Relaxed structures from a DFT study of HBr adsorbed on α-cristobalite SiO2(101) with 4.9 Si-H per nm²

They can include metastable forms and reference structures, such as a clean host or a free molecule. Learned potentials proposed many of the starting structures, and made any amorphous part.

A slab (BrH17O56Si32), relaxed in r2SCAN+rVV10 with the first 40 atoms held:
106
Lattice="12.8567 0 0 -2.0524 12.6918 0 0 0 25" pbc="T T F"
H 7.08 2.814 5
H 3.353 5.987 5
H -0.375 9.16 5
H 8.755 12.333 5
H 1.73 0.184 5.474
H 10.859 3.357 5.474
H 7.132 6.53 5.474
H 3.405 9.703 5.474
O 5.86 1.102 6.332
O 2.133 4.275 6.332
O 11.262 7.448 6.332
O 7.535 10.621 6.332
Si 6.589 2.542 6.355
Si 2.862 5.715 6.355
Si -0.866 8.888 6.355
Si 8.264 12.061 6.355
Si 2.254 0.294 6.843
O 9.267 0.518 6.773
Si 11.383 3.467 6.843
O 5.539 3.691 6.773
Si 7.656 6.64 6.843
O 1.812 6.864 6.773
Si 3.929 9.813 6.843
O 10.941 10.037 6.773
O 0 2.816 6.898
O 9.129 5.989 6.898
O 5.402 9.162 6.898
O 1.675 12.335 6.898
Si 5.232 0.017 7.345
O 2.383 1.84 7.29
Si 1.505 3.19 7.345
O 11.512 5.013 7.29
Si 10.634 6.363 7.345
O 7.785 8.186 7.29
Si 6.907 9.536 7.345
O 4.058 11.358 7.29
O 7.806 2.577 7.414
O 4.078 5.75 7.414
O 0.351 8.923 7.414
O 9.48 12.096 7.414
Si 9.104 1.719 7.845
Si 5.376 4.892 7.845
Si 1.649 8.065 7.845
Si 10.778 11.238 7.845
O 10.408 2.673 7.865
O 6.681 5.846 7.865
O 2.953 9.018 7.865
O -0.774 12.192 7.865
O 5.263 0.641 8.836
O 1.538 3.816 8.835
O 10.668 6.989 8.835
O 6.944 10.165 8.834
O 8.901 1.124 9.329
O 5.172 4.302 9.331
O 1.443 7.472 9.332
O 10.575 10.643 9.329
Si 4.703 0.357 10.322
O 0.232 2.101 10.319
Si 0.981 3.533 10.321
O 9.378 5.272 10.33
Si 10.116 6.71 10.324
O 5.648 8.435 10.303
Si 6.383 9.874 10.318
O 1.906 11.614 10.317
O 3.658 1.512 10.744
O -0.063 4.691 10.738
O 9.069 7.864 10.743
O 5.334 11.027 10.738
Si 9.51 1.269 10.819
Si 5.785 4.444 10.82
Si 2.061 7.62 10.817
Si -1.673 10.793 10.819
O 10.979 0.603 10.894
O 7.257 3.784 10.885
O 3.531 6.961 10.882
O -0.206 10.123 10.895
O -1.523 12.344 11.249
Si 12.486 0.996 11.34
O 9.656 2.819 11.255
Si 8.763 4.167 11.342
O 5.926 5.992 11.266
Si 5.038 7.345 11.339
O 2.198 9.169 11.257
Si 1.301 10.515 11.341
O 5.909 0.383 11.399
O 2.188 3.563 11.393
O 11.327 6.748 11.395
O 7.584 9.907 11.399
O 8.523 0.495 11.833
Si 3.498 2.712 11.829
O 4.811 3.656 11.834
Si -0.226 5.886 11.824
O 1.085 6.838 11.841
Si 8.899 9.061 11.827
O 10.196 10.027 11.838
Si 5.17 12.224 11.823
H 12.521 1.514 12.716
H 8.792 4.681 12.72
H 5.082 7.89 12.702
H 1.336 11.038 12.716
H 3.313 2.175 13.181
H -0.414 5.352 13.176
H 8.718 8.525 13.18
H 4.99 11.689 13.176
Br 2.929 5.692 14.253
H 3.876 5.191 15.187

A slab (BrH17O56Si32), relaxed in r2SCAN+rVV10 with the first 40 atoms held:
106
Lattice="12.8567 0 0 -2.0524 12.6918 0 0 0 25" pbc="T T F"
H 7.08 2.814 5
H 3.353 5.987 5
H -0.375 9.16 5
H 8.755 12.333 5
H 1.73 0.184 5.474
H 10.859 3.357 5.474
H 7.132 6.53 5.474
H 3.405 9.703 5.474
O 5.86 1.102 6.332
O 2.133 4.275 6.332
O 11.262 7.448 6.332
O 7.535 10.621 6.332
Si 6.589 2.542 6.355
Si 2.862 5.715 6.355
Si -0.866 8.888 6.355
Si 8.264 12.061 6.355
Si 2.254 0.294 6.843
O 9.267 0.518 6.773
Si 11.383 3.467 6.843
O 5.539 3.691 6.773
Si 7.656 6.64 6.843
O 1.812 6.864 6.773
Si 3.929 9.813 6.843
O 10.941 10.037 6.773
O 0 2.816 6.898
O 9.129 5.989 6.898
O 5.402 9.162 6.898
O 1.675 12.335 6.898
Si 5.232 0.017 7.345
O 2.383 1.84 7.29
Si 1.505 3.19 7.345
O 11.512 5.013 7.29
Si 10.634 6.363 7.345
O 7.785 8.186 7.29
Si 6.907 9.536 7.345
O 4.058 11.358 7.29
O 7.806 2.577 7.414
O 4.078 5.75 7.414
O 0.351 8.923 7.414
O 9.48 12.096 7.414
Si 9.104 1.719 7.845
Si 5.376 4.892 7.845
Si 1.65 8.065 7.845
Si 10.778 11.238 7.843
O 10.408 2.672 7.865
O 6.68 5.847 7.865
O 2.954 9.019 7.864
O -0.774 12.191 7.866
O 5.267 0.646 8.834
O 1.535 3.816 8.835
O 10.669 6.989 8.835
O 6.939 10.166 8.833
O 8.9 1.124 9.33
O 5.175 4.298 9.329
O 1.446 7.474 9.33
O 10.574 10.644 9.332
Si 4.707 0.361 10.319
O 0.23 2.102 10.32
Si 0.974 3.538 10.323
O 9.367 5.279 10.329
Si 10.118 6.709 10.323
O 5.663 8.45 10.339
Si 6.391 9.891 10.323
O 1.918 11.614 10.31
O 3.659 1.516 10.736
O -0.071 4.693 10.74
O 9.071 7.871 10.732
O 5.344 11.042 10.745
Si 9.509 1.276 10.819
Si 5.785 4.444 10.819
Si 2.063 7.617 10.818
Si -1.658 10.8 10.812
O 10.976 0.606 10.895
O 7.254 3.779 10.891
O 3.537 6.961 10.876
O -0.193 10.136 10.897
O 9.661 2.828 11.246
Si 12.481 1.003 11.343
Si 8.76 4.17 11.344
O 5.934 5.995 11.252
Si 5.04 7.342 11.345
O 2.205 9.168 11.255
Si 1.32 10.519 11.346
O -1.532 12.347 11.256
O 5.91 0.394 11.398
O 2.182 3.564 11.396
O 11.324 6.751 11.397
O 7.613 9.94 11.384
O 8.522 0.512 11.84
Si 3.495 2.713 11.823
O 4.797 3.673 11.833
Si -0.225 5.89 11.833
O 1.09 6.83 11.83
Si 8.902 9.062 11.817
O 10.23 10.005 11.846
Si 5.171 12.24 11.83
H 12.516 1.519 12.719
H 8.792 4.683 12.722
H 5.063 7.851 12.724
H 1.363 11.056 12.712
H 3.313 2.176 13.175
H -0.414 5.346 13.18
H 8.719 8.533 13.172
H 4.988 11.704 13.183
H -1.452 9.29 13.376
Br -0.623 8.787 14.426
